Computed values

With r²SCAN on HSE06 geometries, we obtain for a Sc-on-Si substitution (Sc_Si) in beta-N₄Si₃ (charge 0, spin 1/2, about Cs symmetry, nucleus: Si with 4 N at 1.73 to 1.75 Å, 3.33 Å from the atom with the most spin, mean of 4 alike) a ∫(ρ↑ − ρ↓) dV over the atom's Voronoi cell of 0.000 electrons. With PBEsol ΔSCF on r²SCAN+rVV10 geometries, we obtain for a surface Ir atom (bonded to H and 9 Ir; level with the adsorbate-free surface's top heavy atom; one of 2 alike) beside the adsorbed product of the step NMe2* → MeN=CH2* + H* (earlier: NMe2 is adsorbed alone) on clean Ir(111) (surface coverage 0.98 nm⁻²) (remark: its lab check passed, but had no case like this; the product may have lower forms) a BE(Ir 4f7/2) relative to the Fermi edge with single-line experimental calibration of 60.30 eV and a binding energy offset of the iridium 4f7/2 photoemission peak from the substrate's own peak of -0.50 eV. With RPBE//r²SCAN+rVV10, we obtain for the reaction MoO2Cl2 → MoO2Cl* + Cl* (dissociative adsorption) on Mo(110)-(2×1)-O surface (0.5 ML, threefold hollow sites) (1.12 nm² slab cell) (remark: not checked against measurements; other bonds change too; the path was followed in a higher electronic state) an E(product) − E(separated reactants) of -0.07 eV. Calculations on an O atom (neighbours In at 2.07 Å (which has 5 O), In at 2.12 Å (6 O), In at 2.14 Å (6 O)) in In-Ga-Zn oxide (amorphous, 10:1:1 metal atomic ratio) (undefected host, quenched structure no. 7, broadening width 1 eV, energies corrected to reproduce the experimental peak in ZnO) with r²SCAN with a full core hole (remark: such values missed their lab check; a learned potential made the glass) yield an O K-edge XANES peak energy (peak 5 of 5) of 546.8 eV. Calculations on the ligand transfer F* + HCl → Cl* + HF, which hands Cl to the added Zn atom (originally bonded to 5 F) on ZnF₂(110) carrying one additional ZnF₂ formula unit (lateral cell area of 1.65 nm²) with transition-state theory on ωB97M-V//r²SCAN+rVV10 (remark: r2SCAN+rVV10 missed its lab check on barriers; the products lie above the transition state) yield a log10 k (k in s⁻¹) at 150 °C, starting from the adsorbed state of 11.5, a log10 k (k in s⁻¹) at 250 °C, starting from the adsorbed state of 11.6 and a log10 k (k in s⁻¹) at 350 °C, starting from the adsorbed state of 11.7. Calculations on polar orthorhombic Hf₀.₇₅Zr₀.₂₅O₂ (space group 29) with cation-site Mg at 6.25% and compensating O vacancies on 3.12% of the O sublattice (0 GPa, one Hf₂₃Zr₇Mg₂O₆₂ quasirandom supercell, lowest of the unconstrained ferroelectric switching paths found, 32 formula units) with HSE06 on r²SCAN+rVV10 geometries (remark: not checked against measurements) yield a ferroelectric switching barrier of 28.8 meV per formula unit. With r2SCAN meta-GGA, we obtain for an O atom (neighbours Ga at 1.81 Å (which has 4 O), Zn at 1.91 Å (3 O), Zn at 1.93 Å (4 O); 3.91 Å from the defect) at an O vacancy holding one H (charge 0; as H on metal; the missing O was bonded to 1 Ga and 3 Zn; nearest metals Ga at 2.0 Å, Zn at 2.0 Å, Zn at 2.3 Å, Zn at 2.4 Å and Ga at 3.6 Å) in gallium zinc oxide (amorphous, 1 Ga per 2 Zn) (remark: not checked against measurements; a learned potential made the glass; this form is never the stable one in HSE06) a one-third of the trace of the ¹⁷O hyperfine tensor of -35.6 MHz, a smallest-magnitude principal component of the oxygen-17 hyperfine interaction of -28.2 MHz, a ¹⁷O hyperfine principal value (intermediate in magnitude) of -28.5 MHz and a largest-magnitude principal value of the ¹⁷O hyperfine tensor of -50.2 MHz. Calculations on a Zn atom (bonded to 4 O; 3.38 Å from the defect) (the higher in coupling of 2 such) at interstitial H (charge -1; as H on metal; nearest metals Zn at 1.7 Å, Zn at 1.8 Å, Zn at 2.4 Å, Zn at 3.0 Å and Zn at 3.3 Å) in indium zinc oxide (amorphous, 1 In per 3 Zn) with LAK on r²SCAN geometries (remark: such values missed their lab check; a learned potential made the glass; it may ionize in a larger cell; usually not the lowest form at this charge) yield a zinc-67 quadrupolar coupling C_Q of 38.1 MHz. Calculations on an O atom (bonded to 3 In; to 4 In without the defect; 1.53 Å from the defect) at an O vacancy holding one H (charge -1; as H on metal; the missing O was bonded to 3 In and 1 Ga; nearest metals Ga at 1.9 Å, In at 2.4 Å, In at 2.6 Å, In at 2.7 Å and In at 3.1 Å) in indium gallium oxide (amorphous, 1 In per 1 Ga) with r2SCAN meta-GGA (remark: such values missed their lab check; a learned potential made the glass; it may ionize in a larger cell; metals trap two of the electrons, and in HSE06 such forms are almost never as stable as charge +1; includes a lasting rearrangement of the glass) yield a NQCC C_Q for ¹⁷O of 4.84 MHz and an electric field gradient asymmetry parameter of 0.69. Calculations on a free-standing 1.17 nm diameter [100] nanowire of AuAl2 in Fm-3m (36 atoms per repeat, as Al24Au12, 300 K, current along the wire) with PBEsol on rescaled r²SCAN geometries (remark: not checked against measurements; partly reconstructed from the ideal cut) yield a ballistic conductance at -0.2 eV relative to the Fermi level of 7.88 G₀, a ballistic conductance at -0.1 eV relative to the Fermi level of 8.98 G₀, a ballistic conductance at +0.1 eV relative to the Fermi level of 6.79 G₀ and a ballistic conductance at +0.2 eV relative to the Fermi level of 6.83 G₀. Calculations on Pd 2-atom cluster on α-cristobalite SiO₂(101) with 4.9 F per square nanometre (lowest-energy flat-lying configuration) with r²SCAN+rVV10 yield a min. d(Pd–Pd), intracluster of 2.75 Å, a shortest distance to a surface O atom of 2.25 Å, a total Bader charge of the cluster of 0.12 e, a net Hirshfeld spin moment of the cluster of 0.0 μB and a cluster adhesion energy referenced to the unrelaxed gas-phase cluster in its supported shape (positive means bound) of 1.33 eV. Calculations on InN in No. 186 (wurtzite, uniaxial tension along [21̄1̄0], all other stress components relaxed) with r2SCAN meta-GGA yield a strain energy at 15% tensile strain of 136.2 meV per atom, a strain energy at 17.5% tensile strain of 176.1 meV per atom, a strain energy at 18.7% tensile strain of 195.6 meV per atom and a strain energy at 20% tensile strain of 216.6 meV per atom. With HSE06 hybrid DFT, we obtain for F on O's site next to Mg on Al's site in rhombohedral LaAlO3 in R-3c (in its lowest form at each charge) (remark: rough, as the host's stress is far from linear; not checked against measurements) a defect relaxation volume for q = 0 of 7.1 Å^3, a dE_f/dε for biaxial strain in the (001) plane, tension positive, q = 0 of -150 meV/%, a rate of change of the formation energy with uniaxial-stress tensile strain along [100], q = 0, lowest value over orientations of -39 meV/% and a highest slope of formation energy vs. tensile strain among defect orientations, uniaxial stress along [100], charge 0 of -28 meV/%. Calculations on the aqueous complexation reaction [CoI(H₂O)₅]⁺ + I⁻ = [CoI₂(H₂O)₄]⁰ + H₂O with ωB97M-V/SMD//B3LYP-D4 with no outer waters (remark: this method missed its lab check; the method's mean absolute error on like measurements is 9.3 log units) yield a log10 of the complex formation constant at 25 °C of 1.0 and a ΔG°_rxn(25 °C) of -5.6 kJ/mol. Calculations on Ta/N co-doped BaZrO₃ perovskite (1 Ta replacing Zr and 1 N replacing O per 8 f.u.) (lowest-energy configuration found, zero stress, space group P4, pseudocubic axes a ≤ b ≤ c, single-domain response at 0 K and constant strain) with DFT-LDA (remark: the same calculation in r2SCAN+rVV10 missed its lab check) yield a mean static dielectric constant ε_0 of 53.0, a static dielectric constant along a of 55.6, a b-axis static dielectric constant of 55.6 and a static dielectric constant along c of 47.9. Calculations on a defect pair of an Y-on-Hf substitution and a La-on-Hf substitution (Y_Hf–La_Hf) in ferroelectric orthorhombic HfO₂ (charge -1, spin 1/2, about C1 symmetry, nucleus: Hf with 7 O at 2.04 to 2.25 Å, 4.07 Å from the atom with the most spin) with HSE06 hybrid DFT (remark: this charge is never the stable one; the electron may be partly the host's own; the isotropic part lacks core polarization) yield a ¹⁷⁷Hf HFC principal value A_ii (lowest in magnitude) of 10.7 MHz, a hafnium-177 hyperfine interaction tensor eigenvalue with the middle absolute value of 10.9 MHz and a hafnium-177 hyperfine interaction tensor eigenvalue farthest from zero of 24.9 MHz. Calculations on ring fragment cyclo[CH₂CH₂CH₂CH₂CH] adsorbed on the Al-terminated NiAl(100) facet with rev-vdW-DF2 (remark: this method missed its lab check) yield a ΔE_form (ref. CH₄(g) and H₂(g)) of 2.96 eV. Calculations on Hf₀.₇₅Zr₀.₂₅O₂:Ga (12.5 cat%) in the monoclinic P21/c phase with compensating V_O on 3.12% of sites (relaxed lattice parameters and positions (zero stress), one Hf₂₁Zr₇Ga₄O₆₂ SQS, no configurational averaging) with DFT (PBEsol) (remark: not checked against measurements) yield a mean optical dielectric constant of 4.90. With r²SCAN+rVV10//rev-vdW-DF2, we obtain for the elementary step acac* + H₂O* -> Hacac* + OH* on the Cu(111) surface (Hacac: acetylacetone (enol), acac: acetylacetonate) (remark: not checked against measurements) a reaction energy for separately adsorbed reactants and products of 0.00 eV. Calculations on monolayer AlGaSe₃ in the α-In₂Se₃ structure with atomic sequence Se–Al–Se–Ga–Se from bottom to top (fixed-lattice uniform reversal, polar form with bottom tetrahedral metal) with DFT-LDA (remark: not checked against measurements) yield a polarization reversal barrier out of the polar state of 6.49 meV per 5-atom cell and a reversed-to-polar switching barrier of 400.99 meV per 5-atom cell. With r2SCAN meta-GGA, we obtain for an I interstitial defect (Iᵢ) in Si₂Ti in No. 70 (energetically most favorable site, I dislodges Si and takes its place, 5 Ti and 10 Si around I, host Si moved off regular sites) (remark: rough, from a coarse k-mesh) a relaxation volume of 28.4 Å^3. Calculations on a short-circuited RuO₂(101)/AlN(0001)/RuO₂(101) capacitor with a wurtzite film and O-terminated electrodes (8 cation planes thick, rutile RuO2 strained to fit the film, single domain, polarized from bottom to top, with one N vacancy in the outermost layer at the top interface, one per 50 Å², neutral cell) with r²SCAN+rVV10 (remark: not checked against measurements; an electrode reconstructed) yield an uncorrected vacancy formation energy referenced to N₂ at 0 K of 4.35 eV, an electron donation from the defect to the bottom electrode (BE) atoms by Bader partitioning of 0.02 and an electron donation from the defect to the top electrode (TE) atoms by Bader partitioning of 0.56. Calculations on a shorted metal-ferroelectric-metal structure of Pca2_1 Hf₀.₅Zr₀.₅O₂(001) with O-terminated IrO₂(100) as top and bottom electrodes (8 cation planes thick, ordered alloy, rutile IrO2 strained to fit the film, abrupt single-domain model, polarization counted from cubic fluorite, with 1/2 O removed and 1/2 F added for each outermost cation at its top interface, polarized away from the top interface, planes counted from the interface that the polarization points away from) with r²SCAN+rVV10 (remark: not checked against measurements) yield an out-of-plane polar displacement of cations relative to anions in cation layer 2 of 0.18 Å, an out-of-plane polar displacement of cations relative to anions in cation layer 3 of 0.22 Å, an out-of-plane polar displacement of cations relative to anions in cation layer 4 of 0.22 Å, an out-of-plane polar displacement of cations relative to anions in cation layer 5 of 0.22 Å, an out-of-plane polar displacement of cations relative to anions in cation layer 6 of 0.22 Å and an out-of-plane polar displacement of cations relative to anions in cation layer 7 of 0.21 Å. Calculations on the etch reaction GaF3(s) + 2 iPrOH(g) → GaF(OiPr)2(g) + 2 HF(g) of bulk GaF3 in R-3c with HSE06-D3(BJ)//r²SCAN+rVV10 (remark: only r2SCAN+rVV10 has a lab check's verdict) yield an overall reaction energy per removed atom of 2.89 eV. Calculations on the reaction Co(CO)4* → Co(CO)3* + CO* on Co/Si-terminated CoSi(100) precovered with 12.8 H per nm² (1.17 nm² cell) with harmonic transition-state theory on optB88-vdW//rev-vdW-DF2 (remark: the same calculation in rev-vdW-DF2 missed its lab check on clean surfaces' barriers; the layer rearranges into a higher form than its reference, and a lower one may exist; it may split as it lands; may be too fast, as any rise to the separated fragments isn't counted; further bonds break past the saddle) yield a log10 of the forward rate constant in s⁻¹ at 200 °C of 11.8, a log10 of the forward rate constant in s⁻¹ at 300 °C of 12.2 and a log10 of the forward rate constant in s⁻¹ at 400 °C of 12.4. Calculations on an interfacial N dangling bond backed by three Ga, with F added, in SiO₂ on the polar faces of Al₀.₂₅Ga₀.₇₅N (1.1 Å deep in Al₀.₂₅Ga₀.₇₅N, interface 2, N-face (0001̄) Al₀.₂₅Ga₀.₇₅N/SiO₂) with r2SCAN meta-GGA (remark: one site in one model; the site was built around H, so may be tight; a lower structure may be missing; the passivant doesn't stay bonded at the defect; the defect moves or rebonds away from this site; not checked against measurements) yield a binding energy of F (positive for bound) referenced to the F interstitial 4.8 Å deep in Al₀.₂₅Ga₀.₇₅N, E_F at the conduction-band minimum of Al₀.₂₅Ga₀.₇₅N of -0.13 eV. Calculations on an ordered monolayer of the amine C4H11N (R-NH2 → RNH2*, R = butyl) on clean Rh(111) (4.02 molecules per square nanometre, with 1 in the computational cell) with optB88-vdW on rev-vdW-DF2 geometries (remark: not checked against measurements) yield an energy change per molecule on reaction of the gas with the uncoated surface (negative if energy is released) of -1.48 eV. With transition-state theory on r²SCAN+rVV10 with PBEsol's prefactor, we obtain for a single Co adatom on Ru(0001) with Mg in a quarter of its top layer (remark: not checked against measurements; the slab's magnetism may be an artefact; the added element's arrangement is assumed; the prefactor is assumed, and may be tenfold off) an exchange frequency per pathway with a surface atom at 25 °C of 3.6e-21 s⁻¹, an exchange frequency per pathway with a surface atom at 100 °C of 1.7e-14 s⁻¹, an exchange frequency per pathway with a surface atom at 250 °C of 6.7e-07 s⁻¹ and an exchange frequency per pathway with a surface atom at 400 °C of 0.011 s⁻¹. Calculations on a defect pair of a Ga-site vacancy and a Si-on-Ga substitution (V_Ga–Si_Ga) in alpha-GaN (spin state with total moment 1 μB for defect charge -1 and 0 μB for defect charge -2) with HISS (remark: from an extrapolated curve; such barriers missed their lab check, and real ones can be far lower) yield a classical hole capture barrier at charge -2 from the configuration coordinate diagram of 1.05 eV. With LAK on r²SCAN geometries, we obtain for an O atom (bonded to 3 Ga and 1 Zn; 3.63 Å from the defect) at interstitial H (charge +1; as a hydroxyl; nearest metals Zn at 2.3 Å, In at 2.6 Å, Ga at 2.8 Å, Zn at 2.9 Å and Ga at 2.9 Å) in In-Ga-Zn oxide (amorphous, 1:3:2 metal atomic ratio) (remark: such values missed their lab check; a learned potential made the glass; includes a lasting rearrangement of the glass) a NQCC C_Q for ¹⁷O of -3.62 MHz. With RPBE//rev-vdW-DF2, we obtain for H elimination from cyclo[C(CH)CHCHCHCH]* to cyclo[C(C)CHCHCHCH]* + H* on HfSi(210) with Si termination (axes b < c < a) (remark: not checked against measurements) a reaction energy for separately adsorbed reactants and products of 0.30 eV. Calculations on gaseous Zn(MeCp)2 (name: bis(methylcyclopentadienyl)zinc) with binary-encounter-Bethe (BEB) theory on G0W0 levels//ωB97X-D3(BJ) (remark: this method missed its lab check) yield a maximum of the total ionization cross section σ_ion(E) for electron collisions of 32.6 Å².